Computed values

| crystal | system | functional | remark | log10(k_rev/s⁻¹) with zero-point energy correction at 125 °C | log10(k_rev/s⁻¹) with zero-point energy correction at 400 °C |
|---|---|---|---|---|---|
| Si0.75Ge0.25(110)/SiO2 interface with Si0.75Ge0.25 pseudomorphically strained to Si | Si dangling bond (backed by three Si, a centre of the Pb family) near the interface, 0.7 Å into the Si0.75Ge0.25 from interface 2, total charge 0, reaction: Si-H + HF → Si-F + H2 | HISS + transition-state theory with a kT/h prefactor | one path at one site in one model; an end point may not be fully relaxed; the products have a lower arrangement; not checked against measurements | -3.7 | 3.3 |
| a Si dangling bond (backed by three Si) near the interface of Si2N2O on Si(001) | 1.0 Å into the Si from interface 2, total charge 0, reaction: Si• + H2O → Si-OH + H | HSE06 + transition-state theory with a kT/h prefactor | one path at one site in one model; the bonds that change differ from those named; the released atom ends up bonded, not free; not checked against measurements | -2.1 | 4.3 |
| Ge dangling bond backed by two Si and one Ge near the interface of SiO2 on relaxed Si0.25Ge0.75(001) | 0.9 Å into the Si0.25Ge0.75 from interface 1, total charge 0, reaction: Ge-H → H in one of that atom's back bonds | RPBE + transition-state theory with a kT/h prefactor | one path at one site in one model; the products have a lower arrangement; the same calculation in HSE06 missed its lab check | 10.1 | 11.5 |
| vacant O site near the boundary between non-crystalline Al2O3 and non-crystalline SiO2 | 6.1 Å into the amorphous SiO2 from interface 1, total charge 0, reaction: among the atoms of Si-Si + a free H atom, a step that forms Si-H | r²SCAN + transition-state theory with a kT/h prefactor | one path at one site in one model; a more direct path may be much lower; may include a change elsewhere in the stack; not checked against measurements | -28.1 | -11.1 |
| Si dangling bond back-bonded to three O atoms near the interface of SiO2 on Si0.5Ge0.5(001) strained to Si | 3.6 Å into the amorphous SiO2 from interface 2, total charge 0, reaction: Si-H + HCl → Si-Cl + H2 | r²SCAN+rVV10 + transition-state theory with a kT/h prefactor | one path at one site in one model; the products have a lower arrangement; not checked against measurements | -13.2 | -2.3 |
| a Si dangling bond (backed by two Si and one O) near the interface of SiO2 on Si(001) | 1.2 Å into the Si from interface 1, total charge 0, reaction: Si-H + HCl → Si-Cl + H2 | r²SCAN + transition-state theory with a kT/h prefactor | one path at one site in one model; not checked against measurements | -16.5 | -4.3 |
| C dangling bond with three Si back bonds near the interface of SiO2 on 4H-SiC{0001} polar faces | 0.8 Å into the 4H-SiC from interface 2, the C face, (000-1), of 4H-SiC against SiO2, total charge +1, reaction: C-H → bare C + H in a nearby bond | HISS + transition-state theory with a kT/h prefactor | one path at one site in one model; the products have a lower arrangement; the same calculation in HSE06 missed its lab check | 4.7 | 8.3 |
| O dangling bond (backed by two Al) near the interface of amorphous Al2O3 on monolayer MoS2 | 1.6 Å into the amorphous Al2O3 from interface 1, total charge 0, reaction: O-H + H′2 → O-H′ + HH′ | HISS + transition-state theory with a kT/h prefactor | one path at one site in one model; an end point may not be fully relaxed; not checked against measurements | -6.6 | 1.6 |
| Ge dangling bond back-bonded to two Ge and one O near the HfO2/Ge(001) interface | 0.4 Å into the Ge from interface 2, the lower (001) face of Ge against HfO2, total charge 0, reaction: Ge-H → bare Ge + H on a nearby anion | HSE06 + transition-state theory with a kT/h prefactor | one path at one site in one model; not checked against measurements | 1.2 | 6.2 |
| a Ga dangling bond (backed by two As and one O) near the interface of Al2O3 on cation-terminated In0.5Ga0.5As(001) | 0.5 Å into the In0.5Ga0.5As from interface 2, the lower cation-terminated (001) face of In0.5Ga0.5As against Al2O3, total charge 0, reaction: Ga-H → bare Ga + H on a nearby anion | HISS + transition-state theory with a kT/h prefactor | one path at one site in one model; the products have a lower arrangement; not checked against measurements | 9.7 | 11.2 |
| •Si≡Si3 defect near the Al2O3/Si(001) interface | 0.9 Å into the Si from interface 1, the upper (001) face of Si against Al2O3, total charge -1, reaction: Si-H + H in a bond of the channel → bare Si + H2 | r²SCAN + transition-state theory with a kT/h prefactor | one path at one site in one model; the bonds that change differ from those named; the products have a lower arrangement; the same calculation in HSE06 missed its lab check | 1.4 | 6.3 |
| near-interfacial O vacancy in the am-Al2O3/SnO(001) heterostructure | 2.7 Å into the amorphous Al2O3 from interface 1, total charge 0, reaction: the O vacancy + H2 → 2 H on its cations | RPBE + transition-state theory with a kT/h prefactor | one path at one site in one model; the products have a lower arrangement; not checked against measurements | -3.1 | 3.7 |